Computed values

Compound  Symmetry  Case  Theory  Remark  Result
Al(C2H5)3 on Al/Ni-terminated NiAl(110) in the presence of preadsorbed CO (6.4 × 10¹⁴ cm⁻²)  -  0.94 nm² surface supercell  RPBE//rev-vdW-DF2  the same calculation in rev-vdW-DF2 missed its lab check on clean surfaces; it binds differently on the clean surface  E_ads − E_ads(clean surface), positive if weaker 0.49 eV
freestanding (111)-oriented nonpolar Pbcn HfO2 thin film with a thickness of 5 cation layers  -  indices referred to a 4.9 × 5.7 × 5.2 Å cell, in-plane lattice parameters optimized, as-cut areas used, clean surfaces  r²SCAN+rVV10  not checked against measurements; the film left that phase as it relaxed, and what it became depends on the search  bond length averaged over cation layer 1 as counted from each of the two surfaces 2.093 Å; bond length averaged over cation layer 2 as counted from each of the two surfaces 2.112 Å; bond length averaged over cation layer 3 as counted from each of the two surfaces 2.112 Å
scission of surface-bound CHCHO into surface-bound HCO and CH on Co(0001)  -  -  harmonic transition-state theory on rev-vdW-DF2  this method missed its lab check on barriers  lg(k_fwd/s⁻¹) at 200 °C 6.1; lg(k_fwd/s⁻¹) at 300 °C 7.3; lg(k_fwd/s⁻¹) at 400 °C 8.2; log10(k_rev/s⁻¹) at 300 °C, per site at unit coverages 8.7
a-SiO2 (4.1 OH/nm²)  -  tricarbonyl(trimethylenemethane)ruthenium adsorbed on a full inhibitor layer of (3-aminopropyl)triethoxysilane (bound by APTES + H* → SiC7H18NO2* + C2H6O; 1.4 per nm²), less one molecule per cell,, 1.45 nm² surface unit cell  transition-state theory on rev-vdW-DF2//r²SCAN+rVV10  not checked against measurements; one patch of a glass that a learned potential made; the slab has a lower form; with estimated vibrations  Arrhenius activation energy Ea,des for desorption of the intact molecule, T = 250 °C 0.59 eV; log10 of the molecular desorption rate constant in s⁻¹ at 150 °C 10.5; log10 of the molecular desorption rate constant in s⁻¹ at 250 °C 11.8; log10 of the molecular desorption rate constant in s⁻¹ at 350 °C 12.7
otherwise hydrogen-terminated Si(001) 2x1 surface with rebonded SB-type steps  -  reaction SnH4(g) → SnH3* + H* (dissociative adsorption) at two neighbouring rebonded atoms at a step's foot (bare Si and bare Si), surface cell area 4.73 nm²  RPBE//r²SCAN+rVV10  not checked against measurements  energy of the product relative to the separated reactants -2.35 eV
Al-terminated θ-CuAl2(001) surface with one Al atom at 2.3 Å depth replaced by Ge  -  -  rev-vdW-DF2  this method missed its lab check on pure metals; reference state: not fully relaxed; reference state: run without spin, though it may be magnetic  segregation energy E_seg with respect to the same type of site at a depth of 4.7 Å (negative if this site is favoured) 0.03 eV
nitrogen substituting for oxygen in amorphous indium gallium zinc oxide (In:Ga:Zn = 5:1:3)  -  O site originally coordinated by two Zn at 1.91 and 1.98 Å and two In at 2.16 and 2.23 Å  DD-PBE0  a learned potential made the glass; not checked against measurements, and a related check on crystals missed; a single hole may be bound too weakly; one site in one model  effective U of the defect -0.67 eV
beta-Si3N4  -  Si-site Ca, q = -2, n_def = 1 × 10²⁰ cm⁻³, no scattering by free carriers  r²SCAN + T-matrix and Boltzmann transport  this method missed its lab check on dopants that give free carriers; this method makes the pure crystal's conductivity far too high  mean rate of pure mass-difference scattering of phonons by defects at 2 THz 0.024 ns⁻¹; mean rate of pure mass-difference scattering of phonons by defects at 3 THz 0.17 ns⁻¹; mean rate of pure mass-difference scattering of phonons by defects at 4 THz 0.46 ns⁻¹; mean rate of pure mass-difference scattering of phonons by defects at 6 THz 3.8 ns⁻¹; mean rate of pure mass-difference scattering of phonons by defects at 8 THz 11 ns⁻¹; mean rate of pure mass-difference scattering of phonons by defects at 12 THz 11 ns⁻¹
monoclinic ZrO2  P21/c  interstitial F next to interstitial H, charge +1, spin 1/2, about C1 symmetry, nucleus: Zr with 7 O at 2.05 to 2.28 Å, 4.29 Å from the atom with the most spin  DD-PBE0 on HSE06 geometries  the isotropic part is numerically unsure by about 3 MHz; the isotropic part lacks core polarization  ⁹¹Zr isotropic hyperfine coupling constant -9.54 MHz
amorphous In-Zn mixed oxide with a molar In-to-Zn ratio of 2:1  -  In atom (bonded to 5 O; 2.54 Å from the defect) at an O vacancy holding two H (charge +2; as one H on metal and a hydroxyl; the missing O was bonded to 4 In; nearest metals In at 2.1 Å, In at 2.2 Å, In at 2.7 Å, In at 3.1 Å and In at 3.5 Å)  HSE06 on r²SCAN geometries  such values missed their lab check, which had only other elements; a learned potential made the glass  ¹¹⁵In NMR quadrupolar coupling parameter C_Q -373 MHz
bare RuAl(110)  -  N atom (in C4H12N2Si; bonded to 2 C and Si, and to Al of the surface) of reacted SiH2(NMe2)2 (split into C4H12N2Si (on Al and Ru) and 2 × H (on Ru)), coverage 1.00 per nm²  PBEsol ΔSCF on r²SCAN+rVV10 geometries  its lab check passed, but had no case like this; other products may be lower  N 1s binding energy (referenced to the Fermi level, calibrated to one measured line) 398.77 eV
amorphous InGaZnO4 generated with a cooling rate of 3 K/ps  -  O atom (neighbours Ga at 1.82 Å (which has 4 O), Zn at 2.04 Å (4 O), In at 2.14 Å (6 O), Zn at 2.24 Å (4 O)), quenched, defect-free, sample ID 3, 1 eV broadening applied, energy calibrant: measured ZnO peak  r²SCAN with half a core hole  such values missed their lab check; a learned potential made the glass  O K-edge absorption threshold (taken at a cross-section of 0.25 Mb) 532.42 eV; O K-edge XAS centroid (528–548 eV) 538.89 eV; energy of the 1st of 2 peaks in the oxygen K-edge X-ray absorption spectrum 534.8 eV; E_peak (O K-edge XAS, 2nd of 2 peaks) 543.3 eV
amorphous oxide with a metal composition of In:Ga:Zn = 10:1:1  -  In atom (neighbours O at 2.10, 2.11, 2.12, 2.20, 2.30 and 2.39 Å; nearest metal In at 3.15 Å; 5.21 Å from the defect) at an O vacancy (charge +1; the missing O was bonded to 3 In; nearest metals In at 1.7 Å, In at 2.1 Å, In at 2.7 Å, In at 3.0 Å and In at 3.5 Å)  LAK on r²SCAN geometries  not checked against measurements; a learned potential made the glass; the structure isn't a minimum in HSE06; the isotropic part lacks core polarization; this form is never the stable one in HSE06  isotropic hyperfine parameter a for In-115 61.7 MHz; principal value of A(¹¹⁵In) with the smallest magnitude 58.7 MHz; middle eigenvalue of the In-115 hyperfine matrix (ordered by magnitude) 59.3 MHz; principal ¹¹⁵In hyperfine coupling constant of greatest magnitude 67.0 MHz
adsorbed TMA on the clean TiN (100) facet  -  intact molecule, surface coverage 0.86 nm^-2  RPA@PBEsol//r²SCAN+rVV10  not checked against measurements; counts from the monomer, though the vapour can be largely dimers  binding energy to the surface (negative if bound) -1.77 eV
short-circuited TaN(111)/Hf0.5Zr0.5O2(001)/TaN(111) capacitor with a polar Pca2_1 film and Ta-terminated electrodes  -  8 cation planes thick, ordered alloy, rock-salt TaN strained to fit the film, abrupt single-domain model, polarization counted from cubic fluorite, polarized from bottom to top, with one O vacancy in the outermost layer at the bottom interface, one per 79 Å², neutral cell  PBEsol with a finer k-mesh on r²SCAN+rVV10 geometries  not checked against measurements; an electrode reconstructed; includes a change in the film far from the defect; includes the electrode's rearranging  formation energy of a vacancy with respect to O2 at 0 K, without correction 4.71 eV
amorphous Al2O3 with 7.2 OH per nm²  -  isopropanol adsorbed, 1.11 nm² cell  transition-state theory on optB88-vdW//r²SCAN+rVV10  not checked against measurements; one patch of a glass that a learned potential made; the slab has a lower form  Arrhenius activation energy Ea,des for desorption of the intact molecule, T = 250 °C 1.13 eV; log10 of the molecular desorption rate constant in s⁻¹ at 150 °C 3.7; log10 of the molecular desorption rate constant in s⁻¹ at 250 °C 6.3; log10 of the molecular desorption rate constant in s⁻¹ at 350 °C 8.0; log10 of the molecular desorption rate constant in s⁻¹ at 450 °C 9.3